First-principles data

When the aqueous oxidation of the Si-Si bond of Si(OH)3-SiH(SiH3)2 (a cluster model of silicon) by H2O2 (3 further explicit waters, etchant at 1 mol/L, multistep oxidation) is calculated with ωB97M-V/C-PCM//B3LYP-D4 (remark: this method missed its lab check), the maximum Gibbs energy rise from the reactants or any minimum to a later transition state at 25 °C is 101.1 kJ mol⁻¹ and the log₁₀(k_TST/s⁻¹) per bond (25 °C, [etchant] = 1 M) is -4.9.